DFT results

## CsNa2P [Pmmn, no. 59]
r²SCAN0 results
calculated minimum vertical band gap: 1.890 eV

## LaRhTe [F-43m], on the lattice of ScRhTe
PBEsol results
calculated minimum vertical band gap: 1.189 eV

## ordered Ba0.5Sr0.5Te [P4/mmm, no. 123], uniaxial [001] strain of -1%
PBEsol results
calculated minimum vertical band gap: 1.409 eV

## zirconium triselenide [P2_1/m, no. 11], biaxially strained by +1.5% in the (001) plane
SCAN+rVV10 results
calculated minimum vertical band gap: 1.046 eV

## BrI3Rb2Sn [Immm, no. 71], lattice fixed to that of Cs2SnBrI3
PBEsol results
calculated minimum vertical band gap: 0.841 eV

## SrCaNI [P-6m2]
HSE06 results
calculated minimum vertical band gap: 3.138 eV

## Al2AsBP2 [I-4m2, no. 119], uniaxial [100] strain of -1%
M08-SO results
calculated minimum vertical band gap: 3.805 eV

## B4PBiSb2 [R3m]
rSCAN results
calculated minimum vertical band gap: 0.332 eV